{"compound": "WSeS", "space_group": "P-6m2", "system": "N on S's site, in the growth that favours it most", "method": "r²SCAN+rVV10 with HSE06 band edges", "remark": "further charges may be stable", "defect formation energy E^f for a mid-gap Fermi level [eV]": 1.16}